Computed values

ordered Mg0.25Cd0.5Zn0.25Te0.5S0.5 [P1, no. 1] by PBEsol => cell volume per atom 27.1 Å3/atom
AgCuSnSe3 [Cm] by PET-MAD-S 1.6 (machine-learned potential) => cell volume per atom 25.5 Å3/atom
ordered Sn0.875Ge0.125 [P-43m, no. 215] by CHGNet 0.3.0 (machine-learned potential) => cell volume per atom 35.2 Å3/atom
AsO8PSc2 [I-4m2, no. 119] by SevenNet-0+D3(BJ) (machine-learned potential) => cell volume per atom 11.2 Å3/atom
Cd4HgMgS2Se4 [Cm, no. 8] by PBEsol => cell volume per atom 26.8 Å3/atom
BiSb3Se4Te2 [Pm, no. 6] by PET-MAD-S 1.6+D3(BJ) (machine-learned potential) => cell volume per atom 29.3 Å3/atom
TaNbO4 [Pmmm] by LDA => cell volume per atom 11.4 Å3/atom
ordered AlP0.2As0.6Sb0.2 [R3m, no. 160] by LDA => cell volume per atom 23.2 Å3/atom
ScHf4N5 [I4/m] by PBE => cell volume per atom 11.6 Å3/atom
HfMgO6SrTi [Pmmm, no. 47] by RPBE => cell volume per atom 13.1 Å3/atom
ScInAlN3 [P3m1] by SevenNet-0+D3(BJ) (machine-learned potential) => cell volume per atom 10.8 Å3/atom
PdPtTe4 [P21/c, no. 14] by PBEsol => cell volume per atom 23.8 Å3/atom